{"compound": "PtF2", "space_group": "Immm", "method": "r2SCAN+rVV10", "enthalpy of formation [eV atom⁻¹]": -1.1}